Formula, Case, Method, Remark, "Overall free-energy barrier ΔG‡ (80 °C, largest climb from the reactants or any earlier minimum) [kJ/mol]", "log10 k (Eyring, per bond, k in s⁻¹, 80 °C, 1 M etchant)"
the aqueous cleavage of the Ge-Si bond of GeH2(SiH3)-SiH3 (a cluster model of SiGe) by HF2⁻, "1 further explicit water, etchant at 1 mol/L, direct path with no adduct", ωB97M-V/SMD//B3LYP-D4, this method missed its lab check; the change with temperature is unreliable; with so few waters the barrier may be far off; ωB97M-V's barriers for Ge and SiGe are far above those from measured etch rates, 161.9, -11.1
"Si-C bond rupture in the Si(OH)3-CH2F model cluster by OH⁻(aq), representing a pristine or plasma-processed low-k film", "with 3 extra explicit water molecules and 1 M etchant, via an associative route", ωB97M-V/SMD//B3LYP-D4, this method missed its lab check; the change with temperature is unreliable, 100.6, -2.0